amorphous Si0.39Hf0.37Al0.24Ox
functional: r²SCAN+rVV10
remark: a learned potential made the glass
harmonic heat capacity (100 K): 0.161 J/(g K)
harmonic heat capacity (150 K): 0.247 J/(g K)
harmonic heat capacity (200 K): 0.318 J/(g K)
harmonic heat capacity (250 K): 0.375 J/(g K)
harmonic heat capacity (300 K): 0.421 J/(g K)
harmonic heat capacity (400 K): 0.486 J/(g K)

amorphous C53B28Si19 at 2.455 g/cm³
functional: r²SCAN+rVV10
remark: a learned potential made the glass
Young's modulus: 259.310 GPa
mean bond length: 1.724 Å
formation energy: 0.333 eV/atom
pressure: -5.461 GPa